Simulation summary

r²SCAN run on AsMgRb (P4/nmm, #129), on the lattice of RbMgSb finished: CBM effective mass = 0.15 m₀